Simulation summary

SiO2 (amorphous, OH surface density 4.1/nm²), etch step (*O)3SiF + HBr(g) → (*O)2SiBrF + *OH (HBr breaking the Si-O back bond), at the Si atom initially bonded to one F (1.58 Å) and three O (1.60, 1.61, 1.63 Å), 1.63 Å bond cleaved, 1.45 nm² surface cell | r2SCAN+rVV10 (remark: one patch of a glass that a learned potential made; one site of one small amorphous model; the reference surface relaxed to a lower form; the surface is metastable, as it has a lower form; charges from the smooth valence density) | Bader charge of the reacting O atom at the transition state -1.50 e | Bader charge of the reacting Si atom at the transition state 3.13 e | Bader charge of the reacting Br atom at the transition state -0.63 e | Bader charge of the reacting H atom at the transition state 0.68 e